DFT results

## tin sulfide (Sn5S6) (No. 12)
r2SCAN+rVV10 results
V/N: 24.3 Å³/atom

## ordered MoTe1.5Se0.5 (No. 156), p-type conduction
r2SCAN + spin-orbit coupling results
remark: The undoped crystal's own electrons and holes change the coefficient by 10 μV/K or more up to 10¹⁸ per cm³ at 600 K and up to 10¹⁹ at 900 K, and the second set's often at heavier doping and lower temperature too. Those values, of which some even have their sign reversed, hang on the gap, and on giving electrons and holes the same relaxation time. r2SCAN usually makes a gap too narrow. HSE06 gives these bands a gap of 0.94 eV
Seebeck coefficient (1e+18 cm⁻³ doping, 600 K): 461 μV/K
Seebeck coefficient (1e+19 cm⁻³ doping, 600 K): 448 μV/K
Seebeck coefficient (1e+20 cm⁻³ doping, 600 K): 255 μV/K
Seebeck coefficient (1e+21 cm⁻³ doping, 600 K): 85 μV/K